amorphous InGaZnO4 (cooled at 270 K/ps), O atom (bonded to 2 In and 2 Ga at 1.85 to 2.31 Å), defect-free, quenched sample 5 by r2SCAN with semicore states (remark: such values missed their lab check; a learned potential made the glass) => ¹⁷O C_Q 2.68 MHz
a-InGaZnO (In:Ga:Zn = 2:1:2), In atom (bonded to 6 O at 2.11 to 2.35 Å), defect-free, quenched sample 4 by LAK on r2SCAN geometries (remark: such values missed their lab check, which had only other elements; a learned potential made the glass; the sign means little, as η is near 1) => C_Q(¹¹⁵In) 73 MHz
grain-boundary Ag in bcc Mo, S3 (111)[1$\bar{1}$0] symmetric tilt boundary, one solute atom per 0.69 nm² by r2SCAN meta-GGA (remark: not checked against measurements) => surface segregation energy from a substitutional site in bulk Mo, solute left at its as-cleaved site (negative if bound) -2.11 eV
bare C54-TiSi2(001), reaction C3H9Si* + H2O → C3H10OSi + H* at a full inhibitor layer of (dimethylamino)trimethylsilane (bound by SiMe3(NMe2) → SiC3H9* + C2H6N*; 1.3 per nm²), 1.57 nm² cell, gas at 10 Pa by transition-state theory on optB88-vdW//r2SCAN+rVV10 (remark: r2SCAN+rVV10 missed its lab check on layers' densities and losses; a higher saddle may lie on the way; the slab has a lower form) => Arrhenius E$_a$ of the reaction from the adsorbed state at 250 °C 0.36 eV, lg(k/s⁻¹) for the reaction starting from the adsorbed state, 250 °C 8.4, log10 of the reaction probability per surface collision at 250 °C -2.1
amorphous oxide of Ga and Zn in the atomic ratio 2:1, Ga atom (neighbours O at 1.91, 1.91, 1.95, 1.98 and 2.04 Å; H at 1.91 Å; nearest metal Ga at 2.79 Å; 1.91 Å from the defect) at interstitial H (charge 0; as H on metal; nearest metals Zn at 1.7 Å, Ga at 1.9 Å, Ga at 2.6 Å, Zn at 2.8 Å and Ga at 3.4 Å) by LAK on r2SCAN geometries (remark: a learned potential made the glass; the structure isn't a minimum in HSE06; this form is never the stable one in HSE06) => s contribution to the local spin moment in the PAW sphere -0.006 electrons, atomic p spin population (PAW sphere) 0.000 electrons, n$_d$↑ − n$_d$↓ in the atom's PAW sphere 0.018 electrons
the (112) twin boundary in MnP-type NiSi by r2SCAN meta-GGA (remark: not checked against measurements) => separation work 2.68 J/m^2
gaseous Fe(CO)(NO), name: carbonyl(nitrosyl)iron by ωB97M-V//ωB97X-D3(BJ) (remark: spin-contaminated) => Fe 3d contribution to the orbital occupied by the extra electron at the optimized anion geometry 39 %, C 2p contribution to the orbital occupied by the extra electron at the optimized anion geometry 28 %, O 2p contribution to the orbital occupied by the extra electron at the optimized anion geometry 18 %, N 2p contribution to the orbital occupied by the extra electron at the optimized anion geometry 8 %, excess-electron MO fraction outside the free atoms' occupied AO shells (optimized anion) 6 %, rms radius of the anion orbital holding the extra electron after geometry relaxation 1.7 angstrom
protonolysis channel of the gas-phase RhCl(CO)$_2$ + (CH$_3$)$_3$CNH$_2$ reaction leading to Rh((CH$_3$)$_3$CNH)(CO)$_2$ + HCl by CCSD(T)//ωB97X-D3(BJ) (remark: the same calculation in ωB97M-V missed its lab check on transition metals' reaction enthalpies) => molar reaction enthalpy Δ$_r$H at T = 298 K 53.2 kJ/mol
TaCl$_5$ on clean α-Al$_2$O$_3$(0001), coverage 0.73 per nm², intact by r2SCAN+rVV10 => substrate deformation energy E$_{def}$,sub 2.88 eV, E(adsorbate in adsorbed geometry) − E(relaxed free adsorbate) 5.43 eV, interaction energy of the deformed adsorbate and surface -11.29 eV, nonlocal dispersion contribution to the adsorption energy -0.69 eV, change in zero-point vibrational energy on adsorption 0.05 eV, harmonic wavenumber of the highest-frequency adsorbate mode 442 cm⁻¹
the gas-phase dissociative electron attachment e⁻ + SiF2(NEt2) → SiF2⁻ + NEt2 by CCSD(T)//ωB97X-D3(BJ) (remark: not checked against measurements) => 0 K thermochemical limit for the reaction 1.78 eV
zinc-blende GaP [F-43m], Zr on Ga's site, charge +1, no free-carrier scattering, 1e20 defects/cm³ by PBEsol (partly with r2SCAN force constants) + T-matrix and Boltzmann transport (remark: the same calculation in r2SCAN missed its lab check on dopants that give free carriers; the defect's scattering is probably a little low; from a small supercell, whose images affect the defect strongly) => lattice thermal conductivity reduction at 300 K 65 %, additional thermal resistivity at 300 K 19 m K/kW
Sc$_3$Ni$_4$Ge$_4$ [Immm], r2SCAN structure, axes a < b < c by r2SCAN+SOC + Boltzmann transport with a constant relaxation time (remark: the same calculation in r2SCAN missed its lab check on Hall coefficients for a constant mean free path) => ordinary Hall effect (OHE) coefficient in a weak a-axis magnetic field at 295 K (negative for electrons) 3.26 ×10⁻¹⁰ m³/C, ordinary R$_H$ at 295 K (H ∥ b, low-field limit, negative if electron-like) 2.47 ×10⁻¹⁰ m³/C, R$_H$ (ordinary, B → 0, B ∥ c, T = 295 K, negative if electron-like) 1.52 ×10⁻¹⁰ m³/C, ordinary R$_H$ at 295 K (low-field limit, directional average, negative if electron-like) 2.41 ×10⁻¹⁰ m³/C